{"formula": "α-quartz SiO2", "sg": "P3221", "case": "As on Si's site next to Hf on Si's site, charge +1", "xc": "DFT-r2SCAN", "q_Bader(Si) for one atom 4.7 Å from the defect center [e]": 3.22}